Simulation summary

K₄Pu₃HfS₈ (R3̄m) by r²SCAN+rVV10 → S 3p electron count per atom (filled states) 4.8, band center ε_3p − EF of occupied S states -3.94 eV
K₂LiSbS₄ (I4̄2m) by r²SCAN+rVV10 → conduction-band effective mass 1.80 m0
BaAu₂ZnAl (I4̄m2) by DFT-r2SCAN → unscreened free-carrier plasma energy ħω_p 4.96 eV, smallest principal value of unscreened ħω_p 3.38 eV, first (lowest) plasmon energy 8.51 eV, −Re(ε)/Im(ε) at a wavelength of 633 nm 0.56, αs (opaque sample) 34 %, visible light transmittance of a 10 nm film 25 %
U₅O₁₂Cl (Pmma) by r²SCAN+U → Cl 3p electron count per atom (filled states) 5.3, occupied Cl 3p band center relative to the valence band maximum -2.95 eV